DFT results

At the r2SCAN level, cadmium sulfide (CdS) (No. 216) (stretched along [100], otherwise unconstrained) (remark: past the first instability in r2SCAN) shows a length of the most stretched Cd–S bond at 25% tensile strain of 2.639 Å, a length of the most stretched Cd–S bond at 27.5% tensile strain of 2.656 Å, a length of the most stretched Cd–S bond at 30% tensile strain of 2.674 Å, a length of the most stretched Cd–S bond at 32.5% tensile strain of 2.694 Å, a length of the most stretched Cd–S bond at 35% tensile strain of 2.715 Å and a length of the most stretched Cd–S bond at 37.5% tensile strain of 2.736 Å.